First-principles data

When a substrate-free Hf0.5Zr0.5O2 film with a thickness of 8 cation layers, cut parallel to the (110) plane of the polar Pca21 crystal ([001] polar axis, Hf and Zr on alternating atomic planes, H2O adsorbed on both surfaces at 4 per 37 Å² each) is calculated with r²SCAN on r²SCAN+rVV10 geometries (remark: not checked against measurements), the energy relative to the bulk monoclinic (P21/c) phase and free H2O at 0 K is -137.9 meV per cation and the energy of the crystal that it was cut from relative to the bulk monoclinic (P21/c) phase is 55.3 meV per cation.
We ran LDA on r²SCAN+rVV10 geometries on a freestanding ZrO2 membrane with (101) faces and 8 cation layers, derived from the centrosymmetric Pbcn polymorph (indexed with a = 5.0 Å, b = 5.6 Å, c = 5.2 Å, coverage of 3 H2O per 41 Å² on each surface) (remark: not checked against measurements; the Pbcn crystal isn't quite a minimum) and found that its energy relative to the bulk monoclinic (P21/c) phase and free H2O at 0 K is 43.4 meV per cation.
When a free-standing (100) slab of monoclinic (P21/c) HfO2 with 6 cation layers (27 Å² surface cell, 3 H2O added to each of the top and bottom faces) is calculated with HSE06 on r²SCAN+rVV10 geometries (remark: not checked against measurements), the energy relative to the bulk monoclinic (P21/c) phase and free H2O at 0 K is -66.6 meV per cation.